{"compound": "Ba₂IrZnO₆", "space_group": "Fm3̄m, no. 225", "method": "hybrid DFT (HSE06)", "remark": "doubtful: it includes the strain energy of another functional's geometry", "heat of formation [eV per atom]": -1.79}
{"compound": "As₄Te₃", "space_group": "R3̄m, no. 166", "method": "DFT (PBEsol)", "heat of formation [eV per atom]": 0.01}
{"compound": "TaWV₂S₈", "space_group": "Pmm2, no. 25", "system": "in the ferromagnetic phase", "method": "rev-vdW-DF2", "heat of formation [eV per atom]": -1.05}
{"compound": "HfTiSi₂O₈", "space_group": "I4̄m2, no. 119", "method": "SevenNet-l3i5+D3(BJ) (machine-learned potential)", "heat of formation [eV per atom]": -3.04}
{"compound": "Zn₅HgSe₆", "space_group": "P1, no. 1", "method": "PET-OMAD-S (machine-learned potential)", "heat of formation [eV per atom]": -0.46}
{"compound": "Co5Ir", "space_group": "P4/mmm", "method": "SCAN", "remark": "doubtful: it includes the strain energy of another functional's geometry", "heat of formation [eV per atom]": -0.02}
{"compound": "Mo₄NiGaS₈", "space_group": "F4̄3m, no. 216", "method": "MACE-MPA-0 (machine-learned potential)", "heat of formation [eV per atom]": -0.72}
{"compound": "MnGaAl₂", "space_group": "I4/mmm, no. 139", "method": "DFT (LDA)", "heat of formation [eV per atom]": -0.14}
{"compound": "NiRh₂Al₃", "space_group": "P3̄m1, no. 164", "method": "PET-OMat-S (machine-learned potential)", "heat of formation [eV per atom]": -0.90}
{"compound": "Fe2Au5Si", "space_group": "Pbam", "method": "MS0", "remark": "not the ground state; doubtful: it includes the strain energy of another functional's geometry", "heat of formation [eV per atom]": 0.01}
{"compound": "SnSi₇C₂", "space_group": "Cm, no. 8", "method": "DFT (r2SCAN)", "heat of formation [eV per atom]": 0.24}
{"compound": "PdNi4Cu4In3", "space_group": "P3m1", "method": "r2SCAN+rVV10", "heat of formation [eV per atom]": -0.03}